DFT results

## clean (110) surface of rutile-phase GeO₂ following HBr adsorption to a coverage of 8.4 molecules/nm², 1.07 nm² cell
r²SCAN+rVV10 results
remark: a rebuilt layer, which a real surface needn't reach; sensitive to the slab's thickness
no. of broken back bonds (whole cell): 15

## Ge(100)-(2×1) with one OH and one H on each dimer, all OH on the same side of the dimer row, after replacing 2.3 OH per nm² by F, 1.28 nm² cell
r²SCAN+rVV10 results
no. of broken back bonds (whole cell): 0